Ga4AsPSb2 (P-4m2), periodic 1/1 multilayer by PBE+D3(BJ) -> V/N 25.4 Å³/atom
SnPbTeSe (P4/mmm) by LDA -> V/N 28.9 Å³/atom
AlGaAsP (P-4m2), periodic 4/4 multilayer by MACE-MPA-0+D3(BJ) (machine-learned potential) -> V/N 21.5 Å³/atom
BaSrTi2O6 (Pmm2), 2 + 2 superlattice by GGA-PBE -> V/N 12.8 Å³/atom